LaSrTe2 (R-3m) (wavelength: 1064, thickness: 10) was studied in PBEsol, from the optical spectrum, where its plasma frequency ωp of the free electrons equals 3.59 eV.

Within DD-r2SCANH, P4S3 (Pnma) is found to have a calculated band-gap energy of 3.88 eV.

Within r²SCAN, a (40-3) slab of Zn3LiKO4 (Cm) (remark: may be polar) is found to have a specific surface energy of 0.71 J m⁻².

Within HSE06, calcite-type FeBO3 (R-3c) is found to have an optical dielectric constant of 4.42, a minimum optical phonon frequency at q = 0 of 220 cm⁻¹ and an ω_max(Γ) with LO–TO splitting of 1394 cm⁻¹.

Within r²SCAN, SnTi2O6 (P42/mnm) is found to have a r2SCAN electronic dielectric constant of 5.84.

BaGeTeO6 (P312) was studied in r2SCAN+rVV10, where its calculated band-gap energy equals 3.94 eV.

CuMnSb2 (P-3m1) was studied in r2SCAN, from the optical spectrum, where its plasma frequency ωp of the free electrons equals 4.74 eV.

YMoN3 (C2/c) was studied in r2SCAN, averaged at 300 K, over all directions, where its avg. mh* equals 1.08 m0.

BaGa2O3S (Imm2) was studied in r2SCANh, where its total magnetic moment per atom equals 0.00 μB per atom.

Within r2SCAN+rVV10, a (20-1) slab of PtCo3Te8 (C2/m) (nonmagnetic calculation) is found to have a work function Φ of 5.06 eV.

Within r2SCAN+rVV10, antiperovskite SnLa3N is found to have an enthalpy of formation of -1.19 eV/atom.

A (001) slab of NiLa2N3 (Immm) was studied in r²SCAN, where its specific surface energy equals 1.07 J m⁻².

Cu11Nb6O26 (P-1) was studied in r2SCAN+U, where its bulk elastic modulus equals 81 GPa.

Within r²SCAN, Ti2ZrC (Cmmm) is found to have a calculated band-gap energy of 0.00 eV.

Li2PtO2 (Immm) was studied in HSE06+D3, where its atomic volume equals 9.9 Å³/atom.

Within phonons alone in r2SCAN, at 300 K, Cu5Ge (R32) is found to have an electron mean free path at 300 K of 12.9 nm and a ρph(300 K) from r2SCAN with any SOC correction of 9.06 μΩ·cm.

Within r2SCAN+rVV10, a (12-32) slab of BeCsCl3 (R3m) (remark: perhaps lowered by a distortion) is found to have a specific surface energy of 0.24 J m⁻².

Within r²SCAN, Ni4MgSc3 (R-3m) is found to have a shear modulus G of 47 GPa and an E-modulus of 123 GPa.

Within r²SCAN, CdMgSeS (P3m1) is found to have a r2SCAN electronic dielectric constant of 4.89.

Within derived from displacements and Berry phases for the dielectric response (r2SCAN+U), VDy2O5 (Pnma) is found to have a frequency of the softest polar mode of 115 cm⁻¹.

Within r²SCAN, Zn3Au9La (C2/m) is found to have a crystallographic density Dx of 14.81 g/cc, an energy relative to competing phases of -1 meV atom⁻¹, an atomisation energy per atom of 3.36 eV/atom and a DOS at the Fermi level of 0.32 per eV per atom.

Sn3Sr5 (I4/mcm) was studied in PBEsol, where its crystallographic density Dx equals 4.52 g/cc, its energy relative to competing phases equals 2 meV atom⁻¹ and its DOS at the Fermi level equals 0.46 per eV per atom.

A (001) slab of Tl4As2O7 (C2/c) was studied in r2SCAN+rVV10, where its specific surface energy equals 0.33 J m⁻².

Within Boltzmann equation in r2SCAN+rVV10, La2CaTe4 (I-42d) is found to have a fraction of the phonon thermal conductivity carried by interband tunneling at 300 K (r2SCAN BTE) of 19.12 %, a max-to-min anisotropy ratio of the phonon thermal conductivity at 300 K from r²SCAN BTE calculations of 1.03, a smallest eigenvalue of the κL tensor at 300 K (r2SCAN-BTE) of 0.98 W m⁻¹ K⁻¹, a mean fractional phonon linewidth at T = 300 K from r²SCAN Boltzmann transport calculations of 2.34 % and a mean phonon thermal conductivity κph at 300 K calculated using r2SCAN with van der Waals corrections of 0.987 W m⁻¹ K⁻¹.

SnCu2Th2 (P4/mbm) (spin-orbit: if heavy) was studied in the Boltzmann equation for a metal (r2SCAN, scaled by Ziman's formula, with PBEsol's spin-orbit correction), where its phonon contribution to the resistivity at 77 K from Ziman's formula with the r2SCAN functional and any spin-orbit coupling (SOC) correction equals 11.22 μΩ·cm.

Within the bands' velocities (r2SCAN, with PBEsol's spin-orbit correction), Au4Cu2Ca (I4/mmm) is found to have a r2SCAN plasma frequency of 5.51 eV.

PbGa2Te (I-42d) was studied in r2SCAN+rVV10 (remark: without scattering by electrons; metallic, and in good metals electrons carry most of the heat; the lattice part leaves out scattering by electrons, so may be too high), where its lattice contribution to the thermal conductivity along a at 300 K (Boltzmann transport, r2SCAN functional) equals 4.79 W m⁻¹ K⁻¹, its κL along b at 300 K (r2SCAN, phonon BTE) equals 4.79 W m⁻¹ K⁻¹, its lattice thermal conductivity κL in the c direction at 300 K from the phonon BTE with the r2SCAN functional equals 3.95 W m⁻¹ K⁻¹, its κL (avg., isotopically pure, 300 K, r2SCAN-BTE) equals 4.54 W m⁻¹ K⁻¹ and its maximum directional lattice thermal conductivity at 300 K from the Boltzmann transport equation with r2SCAN equals 4.79 W m⁻¹ K⁻¹.

Within HSE06, scheelite-type BaMoO4 (I41/a) is found to have a highest principal lattice thermal conductivity at 300 K from the Peierls–Boltzmann equation with the HSE06 hybrid functional of 2.28 W m⁻¹ K⁻¹.

Within r²SCAN, Sr2NiTaO6 (I4/m) (remark: the magnetic order is undecided) is found to have a largest local moment of 0.91 μ_B, a μ0M of 0.10 T, an absolute value of the spin polarization at EF of 100 % and an energy of the lowest non-ferromagnetic order relative to the ferromagnetic state of 0.0 meV per magnetic atom.

AgCd2GaS4 (Pmn21) was studied in ensemble Monte Carlo (on r2SCAN's valleys corrected by HSE06), where its electron velocity roll-off from the peak field Ep to 2E_p equals 35 %, its electron peak velocity v_peak equals 1.933 10⁷ cm/s, its electric field to reach 90% of the maximum electron drift velocity equals 44 kV/cm, its Monte Carlo electron mobility along the field equals 530 cm2/V·s, its field E_peak of maximum electron drift velocity equals 57 kV/cm and its electron ⟨E⟩ at 100 kV/cm equals 1.003 eV.

A (010) slab of LaMg4O10B3 (Cm) was studied in r²SCAN, where its specific surface energy equals 1.81 J m⁻².

AlGa2Mn3 (Cmmm) was studied in r²SCAN, where its crystallographic density Dx equals 6.52 g/cc, its energy relative to competing phases equals -1 meV atom⁻¹, its atomisation energy per atom equals 3.43 eV/atom and its DOS at the Fermi level equals 0.34 per eV per atom.